First-principles data

At the HSE06 on r2SCAN geometries level, an O atom (bonded to 2 In and 1 Ga; 2.80 Å from the defect) at an O vacancy (charge 0; the missing O was bonded to 2 In and 1 Zn; nearest metals Zn at 1.6 Å, In at 1.9 Å, In at 2.5 Å, Ga at 3.0 Å and Ga at 3.5 Å) in amorphous InGaZnO4 of low density (4.75 g/cm³) (remark: such values missed their lab check; a learned potential made the glass) shows a ¹⁷O NMR quadrupolar coupling parameter C_Q of 6.11 MHz.